Computed values

Crystal, Symmetry, Theory, Result
RhGaSn3, "C2/m, No. 12", r²SCAN, n(Rh 4d) per atom summed over filled states 8.5; occupied Rh 4d band centre relative to EF -2.87 eV; n(Ga 4s) per atom summed over filled states 1.2; occupied Ga 4s band centre relative to EF -6.08 eV; n(Ga 4p) per atom summed over filled states 1.9; occupied Ga 4p band centre relative to EF -4.01 eV
CaCo2O4, Pnma, r2SCAN+U, "n(Co 3d) per atom summed over filled states 7.2; cobalt 3d band centre (filled states only, valence band top at zero) -2.32 eV; n(O 2p) per atom summed over filled states 5.1; oxygen 2p band centre (filled states only, valence band top at zero) -3.39 eV"
Ca2Ni3P4, "P-4m2, No. 115", r²SCAN, reflectance at 450 nm 36 %; reflectance at 550 nm 38 %; reflectance at 633 nm 31 %; reflectance at 650 nm 30 %
ordered Ta0.25Nb0.75Se2, "Pm, No. 6", r2SCAN+rVV10, mean Bader atomic volume of tantalum 13.9 Å3; mean Bader atomic volume of niobium 13.9 Å3; mean Bader atomic volume of selenium 26.7 Å3
VFeCu, Cmcm, r²SCAN, net magnetization 0.1 μB per atom
Sr3W2N6, "I4/mmm, No. 139", r²SCAN, daylight transmittance of a 10 nm film 58 %; width of the hyperbolic region 0.41 eV; absorptive part ε2 of the interband dielectric function averaged from 800 to 2500 nm 1.3
ordered MnTe0.75Se0.25, "P-6m2, No. 187", r²SCAN, theoretical band gap Eg 0.8 eV
ZrCu6Zn6, Immm, r²SCAN, "Drude plasma energy ħΩ_p 4.37 eV; vF,rms 4.83 ×10⁵ m/s; electrical resistivity times electron MFP 13.6 ×10⁻¹⁶ Ω m²; ħω_p,min 4.12 eV; largest principal plasma frequency 4.79 eV; figure of merit ρλ along the optimal transport axis 12.5 ×10⁻¹⁶ Ω m²"
InAsSe3S, "P1, No. 1", r2SCAN+rVV10, average Bader charge of In 1.17 e; average Bader charge of As 0.76 e; average Bader charge of Se -0.43 e; average Bader charge of S -0.65 e
PbAuF4, "P-1, No. 2", r2SCAN+rVV10, volume 16 Å³ per atom
CaLa4As5, "Immm, No. 71", r2SCAN+rVV10, elastic modulus c44 20.0 GPa; elastic modulus c55 54.2 GPa; elastic modulus c66 21.3 GPa
ScSnTe, "P4/nmm, No. 129", r2SCAN+rVV10, density of states at the Fermi energy 0.47 per eV per atom
AuAsSe, P21/c, r2SCAN+rVV10 shifted to the HSE06 gap, theoretical energy difference ΔE (absorption onset minus band gap) 0.67 eV; energy at which direct absorption first reaches 10 per micrometre 1.45 eV; α_dir(589 nm) 57 per μm; photovoltaic efficiency limit of a 0.5 μm film from direct optical transitions 5.8 %
TlMgMnCl6, "P-3, No. 147", r2SCAN+U+rVV10, Mn spin moment magnitude (with SOC) 4.39 μB
LaTa3O9, "C2/m, No. 12", r²SCAN, average Bader charge of La 2.20 e; average Bader charge of Ta 3.08 e; average Bader charge of O -1.27 e
Ti3AlC, Pm-3m, r²SCAN, average Bader charge of Ti 1.25 e; average Bader charge of Al -1.37 e; average Bader charge of C -2.40 e